According to r2SCAN+U, Sr2FeTaO6 (P2_1/c, No. 14) (remark: without scattering by spins) has an a-axis lattice thermal conductivity κ_lat at 300 K (r2SCAN+U, phonon BTE) of 3.37 W/m·K, a b-axis lattice thermal conductivity κl at T = 300 K from Boltzmann transport theory at the r²SCAN+U level of 3.63 W/m·K, a κph ∥ c (300 K, BTE, r2SCAN with Hubbard U) of 3.07 W/m·K, a lattice thermal conductivity along the most conductive direction at 300 K (BTE, r2SCAN+U) of 3.63 W/m·K and an average κL at 300 K without isotope scattering (r2SCAN+U, phonon BTE) of 3.28 W/m·K.
At the DFT-r2SCAN level, the (311) surface of Rb2PbO3 (Cmc21) shows a surface energy of 0.44 J/m2.
At the r2SCAN+DMFT at 600 K with a fixed double counting, paramagnetic, from the conductivity under 0.5 eV level, Fe3InSn2 (P6/mmm, No. 191) shows a DMFT plasma energy from the partial conductivity sum rule with a cutoff of 0.5 eV of 3.48 eV.
At the DFT-HSE06 level, Cu3Ga3SiTe8 (P-4, No. 81) shows a formation energy per atom of -0.36 eV/atom.